Simulation summary

Compound	Symmetry	Case	Functional	Result	experiment
Al2Sn2O5	P2/c	-	r²SCAN	density 5.02 g/cm³; energy above competing phases 47 meV/atom; cohesive energy 5.52 eV/atom	-
TeSeO	No. 166	-	r2SCAN+rVV10	density 6.17 g/cm³; energy above competing phases 254 meV/atom; cohesive energy 3.00 eV/atom	-
TaFe$_2$As$_3$	No. 62	-	r2SCAN+rVV10	density 9.17 g/cm³; energy above competing phases 221 meV/atom; cohesive energy 4.67 eV/atom; states at Fermi level 0.60 per eV per atom	-
Zn$_3$NiTe$_5$	No. 1	-	r2SCAN+rVV10	density 6.10 g/cm³; energy above competing phases 209 meV/atom; cohesive energy 2.73 eV/atom; states at Fermi level 0.24 per eV per atom	-
SrLa$_2$MnO$_6$	No. 59	-	r2SCAN+U	density 6.34 g/cm³	-
Mn$_3$Fe$_9$O$_{16}$	No. 6	-	r2SCAN+U	density 4.96 g/cm³; energy above competing phases 18 meV/atom	-
ThNi2Rh3	P6/mmm	-	r²SCAN	density 11.57 g/cm³; energy above competing phases 11 meV/atom; cohesive energy 5.74 eV/atom; states at Fermi level 0.87 per eV per atom	-
Cu$_2$VO$_5$	No. 58	-	r2SCAN+U	density 4.08 g/cm³	-
Sr2MnOS3	P21	-	r²SCAN	density 3.68 g/cm³; cohesive energy 4.64 eV/atom	-
Ni2NbSi	P63/mmc	-	r²SCAN	density 7.74 g/cm³; energy above competing phases 92 meV/atom; cohesive energy 5.64 eV/atom; states at Fermi level 0.75 per eV per atom	-
IrP$_2$	No. 14	-	r2SCAN+rVV10	density 9.27 g/cm³; energy above competing phases -144 meV/atom; cohesive energy 5.72 eV/atom	density = 9.325 g/cm³ (x-ray)
VWB	No. 62	-	r²SCAN	density 12.13 g/cm³; cohesive energy 6.81 eV/atom; states at Fermi level 0.304 per eV per atom	-
Zn$_2$Ta$_2$O$_7$	No. 2	-	r²SCAN	density 7.92 g/cm³; energy above competing phases 37 meV/atom; cohesive energy 6.04 eV/atom	-
CaCoCrWSe$_6$	No. 1	-	r²SCAN	density 6.08 g/cm³; energy above competing phases 99 meV/atom; cohesive energy 4.19 eV/atom; states at Fermi level 0.29 per eV per atom	-
TiO(CO3)	P212121	-	r2SCAN+rVV10	density 3.05 g/cm³; energy above competing phases 59 meV/atom; cohesive energy 6.33 eV/atom	-
Sn2GeAs4	P-421m	no spin	r2SCAN+rVV10	density 6.08 g/cm³; cohesive energy 3.34 eV/atom; states at Fermi level 0.183 per eV per atom	-